Computed values

HSE06 run on monoclinic HfO2 (P2_1/c), N_{O}–Sr_{Hf} center, charge +2, spin 1/2, on the O site with 3 Hf at a mean 2.08 Å, about C1 symmetry, nucleus: Hf with 7 O at 2.03 to 2.36 Å, 3.24 Å from the atom with the most spin (remark: the isotropic part lacks core polarization) finished: principal component of A(¹⁷⁷Hf) with the smallest absolute value = 15.2 MHz, principal component of A(¹⁷⁷Hf) with the second-largest magnitude = 15.3 MHz, hafnium-177 hyperfine interaction tensor eigenvalue farthest from zero = 20.7 MHz